Simulation summary

YZrCo2 (space group P4/mmm), calcium dopant on an yttrium site, substitution level 1/8 by HSE06 -> mean density of states in a window of roughly ±0.4 eV centred on EF 0.478 states/eV per atom, spin polarization ratio near the Fermi energy 12.54 %, net spin magnetisation per cell 10.6 Bohr magnetons, largest local magnetic moment (spin contribution) 1.650 Bohr magnetons
YRh2Zn4 (space group P4_2/mnm) by LDA -> mean density of states in a window of roughly ±0.4 eV centred on EF 0.437 states/eV per atom